Simulation summary

ZnRh, slab cut parallel to the (110) plane, ca. 10 Å thick, outermost rhodium exchanged for gold | DFT (PBEsol) | work function: 4.99 eV
AlCo2RuC (P4/mmm) | PET-OMat-S (machine-learned potential) | shear modulus (Hill average): 125.9 GPa | Young's modulus (Hill average): 318.2 GPa | elastic constant C11: 415.5 GPa | elastic constant C12: 117.4 GPa | elastic constant C13: 113.4 GPa | elastic constant C33: 506.9 GPa
AlPtNi (Pnma) | DFT (r2SCAN) | formation energy: -0.72 eV per atom
In6YLa5 (Immm), (001) slab, 8.2 Å thin film | MS-PBEl | density of states within about 0.2 eV of the Fermi level: 1.106 states/eV per atom